TaCl4F in I-4 | r²SCAN+rVV10 | formation enthalpy -2.03 eV/atom
Co4Ge13Yb3 in No. 223 | r2SCAN | formation enthalpy -0.27 eV/atom